DFT results

Calculations on Sr4SnTe5 [R-3m, rhombohedral] with DFT-r2SCAN yield a formation energy from the elements of -1.66 eV atom⁻¹.
Calculations on aluminum orthotantalate [F-43m, cubic] with DFT-r2SCAN yield a formation energy from the elements of -3.11 eV atom⁻¹.
Calculations on Au2HgPbTe4 [I-42m] with MACE-MPA-0 (machine-learned potential) yield a formation energy from the elements of -0.12 eV atom⁻¹.
Calculations on Mo2GeSi3 [Amm2, orthorhombic] with SevenNet-l3i5 (machine-learned potential) yield a formation energy from the elements of -0.40 eV atom⁻¹.
Calculations on Ta5TiCN5 [P3m1] with r2SCAN+SOC yield a formation energy from the elements of -1.21 eV atom⁻¹.
With DFT (LDA), we obtain for Na2MgSnSe4 [I-4, tetragonal] (remark: doubtful: it relaxed to a cell whose proportions differ from the given one's by over 8%) a formation energy from the elements of -0.86 eV atom⁻¹.
Calculations on VMo2 [I4/mmm, tetragonal] with DFT-HSE06 (remark: doubtful: it includes the strain energy of another functional's geometry) yield a formation energy from the elements of -0.15 eV atom⁻¹.
Calculations on HfTiRh6 [P4/mmm, tetragonal] with BEEF-vdW yield a formation energy from the elements of -0.68 eV atom⁻¹.
Calculations on Sn2GeSiO8 [C2/m, monoclinic] with r2SCAN+rVV10 yield a formation energy from the elements of -2.13 eV atom⁻¹.
With RPA@r2SCAN, we obtain for LiZrRhSi [F-43m, cubic] a formation energy from the elements of -0.78 eV atom⁻¹.
With WC, we obtain for Sr3CaPt4Ga2 [C2, monoclinic] (remark: doubtful: it includes the strain energy of another functional's geometry) a formation energy from the elements of -0.84 eV atom⁻¹.
Calculations on Sc2SnSeS3 [Cm] with DFT-r2SCAN yield a formation energy from the elements of -1.63 eV atom⁻¹.
Calculations on V4Cr [R-3m, rhombohedral] with RPA@r2SCAN yield a formation energy from the elements of -0.03 eV atom⁻¹.
With DFT-PBEsol, we obtain for CaSnO2S [P4mm] a formation energy from the elements of -1.94 eV atom⁻¹.
Calculations on HgTl2SnI4 [C2/m, monoclinic] with MACE-MPA-0 (machine-learned potential) yield a formation energy from the elements of -0.65 eV atom⁻¹.
Calculations on Zr2Ti3Ir [R-3m, rhombohedral] with DFT-r2SCAN yield a formation energy from the elements of -0.49 eV atom⁻¹.
Calculations on Zn4STe3 [Pmm2, orthorhombic] with MS0 yield a formation energy from the elements of -0.50 eV atom⁻¹.
With rMS-RPBEl, we obtain for Ca2Pd3Ag [R-3m, rhombohedral] a formation energy from the elements of -0.57 eV atom⁻¹.
With DFT-HSE06, we obtain for MnRuPdAl [F-43m, cubic] (remark: not the ground state) a formation energy from the elements of -0.68 eV atom⁻¹.
Calculations on NiC2N2S2 [C2/m] with r2SCAN+rVV10 yield a formation energy from the elements of 0.05 eV atom⁻¹. As measured, NiC2N2S2 (C2/m) has a formation enthalpy of 22.8 kcal/mol (298 K).
Calculations on SrNa2SiSSe3 [Cm, monoclinic] with DFT-PBEsol yield a formation energy from the elements of -1.19 eV atom⁻¹.
Calculations on LiTiNO [P-6m2, hexagonal] with DFT-r2SCAN yield a formation energy from the elements of -2.19 eV atom⁻¹.
Calculations on Cu2CdSnSe2Te2 [Fmm2, orthorhombic] with PBEsol+D3(BJ) yield a formation energy from the elements of -0.16 eV atom⁻¹.
Calculations on Nb2TaVC4 [R-3m] with DFT-r2SCAN yield a formation energy from the elements of -0.65 eV atom⁻¹.